Compound & Space group & Case & Theory & Remark & Result \\
\hline
single N-for-O substitution in an amorphous oxide with cation composition In:Ga:Zn = 3:1:1 & - & charge +1, as N bonded to an O, with O bonded to In at 2.20 Å, In at 2.34 Å, and N bonded to Zn at 1.90 Å, Zn at 1.99 Å, In at 2.20 Å & r2SCAN meta-GGA & a learned potential made the glass & interatomic distance of the O–N bond 1.526 Å; highest harmonic vibrational frequency of the defect atoms (host fixed) 727 cm^-1; Bader charge of that O -0.90 e; Bader charge of that N -0.86 e \\
gaseous VO(OH) & - & name: hydroxooxovanadium & B2GP-PLYP-D3(BJ)//ωB97X-D3(BJ) & the singlet is spin-contaminated, so the true gap is probably about twice this & electronic energy of the singlet state with respect to the triplet state 0.34 eV \\
anatase titanium(IV) oxide & - & Mg substitutional on Ti complexed with a H interstitial, charge -1, atom: O with 2 Ti at 1.86 Å and 1 Mg at 2.10 Å, 2.1 Å from the defect & PBEsol ΔSCF on r2SCAN geometries & such values missed their lab check & change in oxygen 1s binding energy from its perfect-crystal value -0.34 eV \\
ligand exchange between TiF4 and SiH3N(CH3)2 to give Ti(N(CH3)2)F3 and SiH3F in the gas phase & - & - & transition-state theory with Eckart tunneling on r2SCAN-D4//ωB97X-D3(BJ) & not checked against measurements; overstated, as the saddle lies below the reactants & log10(k∞/cm³ molecule⁻¹ s⁻¹) at 100 °C -15.4; log10(k∞/cm³ molecule⁻¹ s⁻¹) at 200 °C -15.3; log10(k∞/cm³ molecule⁻¹ s⁻¹) at 300 °C -15.3; log10(k∞/cm³ molecule⁻¹ s⁻¹) at 400 °C -15.2 \\
low-density a-InGaZnO4 model with ρ = 5.53 g·cm⁻³ & - & Ga atom (bonded to 4 O at 1.82 to 1.85 Å), melt-quench model no. 7, without defects & HSE06 on r2SCAN geometries & such values missed their lab check; a learned potential made the glass & ⁷¹Ga quadrupole coupling C_Q (eQV_zz/h) -7.4 MHz \\
amorphous Si3N4 surface with 4.3 NH2 and 4.3 NH groups per nm² & - & N atom (in C6H18HfN3; bonded to 2 C and Hf; N-C 1.45 Å, N-Hf 2.07 Å) of the adsorbed product of the step N-H* + Hf(NMe2)4 → N-Hf(NMe2)3* + HNMe2, adsorbed at an areal density of 0.86/nm² & r2SCAN ΔSCF on r2SCAN+rVV10 geometries & its lab check passed, but had no case like this; one small patch, and a learned potential made the glass; the surface is metastable, as it has a lower form; the product may have lower forms & EB(N 1s) (adsorbate-free surface E_vac = 0, calibrated to one experimental line) 401.87 eV; ΔEB(N 1s) relative to the substrate line 0.85 eV; initial-state contribution to the substrate-referenced nitrogen 1s binding-energy shift 0.59 eV; core-hole screening contribution to the N 1s BE shift relative to the substrate signal 0.26 eV \\
zircon (ZrSiO4) & - & missing O atom, global-minimum configuration found for each charge state & DD-r2SCAN & not checked against measurements & lowest eigenvalue of the elastic dipole tensor in charge state 0 (positive for lattice expansion) -8.3 eV; median of the three elastic dipole tensor eigenvalues for the defect with charge 0 (positive when the crystal tends to expand) -3.5 eV; maximum eigenvalue of the elastic dipole tensor Pij for q = 0 (positive = expansive) -3.1 eV \\
elementary step MoO(CH2CHCH2)* + * → MoO* + CH2CHCH2* on Mo(321) & - & - & rev-vdW-DF2 & this method missed its lab check & reaction barrier measured from the adsorbed reactant 0.47 eV \\
NH2 on HfN(100) with mixed Hf/N termination & - & A = 1.03 nm² & r2SCAN+rVV10//rev-vdW-DF2 & not checked against measurements; lies above a mixture of thinner and denser layers in rev-vdW-DF2; the program warned about an electronic state & average formation energy per adsorbate at a coverage of 3.9 nm⁻², relative to gas-phase NH3 and H2 -1.43 eV; average formation energy per adsorbate at a coverage of 5.8 nm⁻², relative to gas-phase NH3 and H2 -1.46 eV \\
methylated a-SiO2 (SiOCH model) with 2.8 Si-CH3 and 1.4 OH per nm² & - & reaction O-H* + Ru(dmbd)(CO)3 → O-Ru(CO)3(dmbd·H)* (Ru(dmbd)(CO)3 = tricarbonyl(2,3-dimethylbutadiene)ruthenium) at a full inhibitor layer of bis(dimethylamino)dimethylsilane (bound by SiMe2(NMe2)2 + H* → SiC4H12N* + C2H7N; 0.7 per nm²), supercell area of 1.45 nm² & r2SCAN+rVV10 & not checked against measurements; one patch of a glass that a learned potential made; the slab may have a lower form & TS energy relative to separated reactants 2.61 eV; activation barrier from the adsorbed state 3.22 eV; shift of the transition-state energy by the inhibitor, inhibited less uninhibited surface, each at its best site 2.08 eV; reaction energy to the adsorbed products, relative to the separated reactants 1.87 eV \\
2H-aluminium nitride & - & Ge substitutional on Al complexed with an O substitutional on N, charge 0, atom: Al with 1 O at 1.81 Å and 3 N at 1.89 to 1.90 Å, 1.8 Å from the defect & HSE06 ΔSCF on r2SCAN geometries & such values missed their lab check, which had only other elements & change in aluminum 2p binding energy from its perfect-crystal value 0.32 eV \\
Rh_2/F-TiN(111) (full F layer on the next N sites) & - & lowest-energy structure found, surface reactions included & RPBE & the same calculation in r2SCAN+rVV10 missed its lab check; it reacts with the surface, and a lower structure may well be missing; an idealized termination & binding energy per atom relative to isolated adatoms (positive = bound) 1.12 eV; E/atom above the bulk metal 2.28 eV; mean adsorption energy per atom relative to free atoms (positive = exothermic) 2.71 eV \\
heavily doped InAs (F-43m) with 1.56% substitution of In by Cd ([Cd] = 2.8×10²⁰ cm⁻³) & - & neutral dopant repeated periodically, cell clamped at the dopant-free r2SCAN+rVV10 lattice, SO coupling ignored & TASK on r2SCAN geometries & the same calculation in HSE06 missed its lab check & calculated ΔEg (undoped host, same hole density, jellium background) 0.006 eV; upward shift of the absorption onset energy (pristine host, same hole density, uniform neutralising background) 0.251 eV; m*_opt (undoped host + jellium, same hole concentration) 0.452 m₀; bare plasma frequency ωp of the pristine host at equal hole density in a uniform neutralising background 0.920 eV \\
NO adsorbed on the Si-terminated CoSi2(111) surface & - & - & detailed balance with unit sticking on r2SCAN+rVV10//rev-vdW-DF2 & the same calculation in rev-vdW-DF2 missed its lab check on binding energies & log10(k_des/s⁻¹) at 200 °C -0.5; log10(k_des/s⁻¹) at 300 °C 2.6; log10(k_des/s⁻¹) at 400 °C 4.7 \\
c-diindium trioxide & - & N substitutional on O complexed with a Si substitutional on In, charge +3, spin 1/2, on the In site with 6 O at a mean 2.19 Å, about C1 symmetry, nucleus: O with 1 Si at 1.82 Å and 3 In at 2.20 to 2.33 Å, 2.7 Å from the atom with the most spin & r2SCAN on HSE06 geometries & - & eQV_zz/h at the ¹⁷O nucleus -2.87 MHz; net unpaired spin inside the atomic Voronoi polyhedron 0.029 electrons \\
Cl-covered Ge(001)-2×1 & - & reaction SiH4(g) + Cl* → H* + SiH3Cl(g) (exchange with a surface group; the two bonds swap partners) at a surface Sn atom next to Ge, surface supercell of 2.56 nm² & HSE06-D3(BJ)//r2SCAN+rVV10 & not checked against measurements & pre-reaction adsorption energy, negative when bound -0.23 eV; overall reaction energy, from separated reactants to separated products -0.05 eV; energy of the adsorbed products relative to the separated reactants, before desorption -0.23 eV; ΔE_des of the gaseous product 0.18 eV \\
gaseous Pd(CO)2 & - & name: dicarbonylpalladium & B2GP-PLYP-D3(BJ)//ωB97X-D3(BJ) & not checked against measurements & vertical IE 8.75 eV; adiabatic ionization energy 8.63 eV; EA_v 0.30 eV; electron affinity (adiabatic) 0.48 eV; anion VDE 0.57 eV \\
gas-phase DEA pathway of IrO2(OH)2 with IrO2(OH)⁻ as the ionic fragment and OH as the neutral fragment & - & - & B2GP-PLYP-D3(BJ)//ωB97X-D3(BJ) & not checked against measurements & thermochemical threshold at 0 K -0.61 eV \\
gaseous InMe(NH2)2 & - & name: diamido(methyl)indium & ωB97M-V//ωB97X-D3(BJ) & a structure keeps a stray imaginary mode & energy of the relaxed cation relative to the cation at the neutral geometry -0.58 eV \\
hafnium(IV) oxide (HfO2) & P2_1/c & laterally constrained uniaxial deformation normal to (100), baddeleyite structure, a < b < c, monoclinic angle β = 100° & r2SCAN meta-GGA & past the first instability in r2SCAN & strain energy at 12% tensile strain 173.1 meV atom⁻¹; strain energy at 12.4% tensile strain 182.3 meV atom⁻¹ \\
hydroxylated α-Al2O3(0001) surface (15.3 bridging OH nm⁻²) & - & reaction O-H* + GaMe3 → O-GaMe2* + CH4 (first ligand exchange), surface supercell of 1.37 nm² & transition-state theory on r2SCAN+rVV10 & this method missed its lab check on barriers & log10 k (s⁻¹) for barrier crossing from the adsorbed state, 100 °C -0.7; log10 k (s⁻¹) for barrier crossing from the adsorbed state, 200 °C 2.2; log10 k (s⁻¹) for barrier crossing from the adsorbed state, 300 °C 4.1; log10 k (s⁻¹) for barrier crossing from the adsorbed state, 400 °C 5.4 \\
H/Si(111) at a coverage of one H on every top-layer Si atom & - & etch step (*Si)3Si• + CH2F2(g) → (*Si)3SiF + CH2F(g) (the dangling bond taking F from CH2F2), in-plane cell area of 1.15 nm² & RPBE//r2SCAN+rVV10 & not checked against measurements & initial-state adsorption energy Ead (negative for binding) 0.09 eV; energy of the separated products relative to the separated reactants -0.49 eV; reaction energy before product desorption (relative to isolated reactants) -0.41 eV; E_des of the gaseous product -0.08 eV \\
B-doped wurtzite AlN with B on 16.7% of cation sites & - & 0 GPa, Al40B8N48 quasirandom supercell, single configuration, one polar domain & r2SCAN meta-GGA & not checked against measurements & stiffness tensor element c11 436 GPa; stiffness tensor element c12 145 GPa; stiffness tensor element c13 118 GPa; stiffness tensor element c33 401 GPa; stiffness tensor element c44 133 GPa \\
gaseous SnH3(SH) & - & name: trihydrido(sulfanyl)tin & ωB97M-V//ωB97X-D3(BJ) & - & S 3p weight in the hole orbital created by vertical ionization 90 %; H 1s weight in the hole orbital created by vertical ionization 8 %; RMS radius of the vertically ionized orbital 1.6 Å \\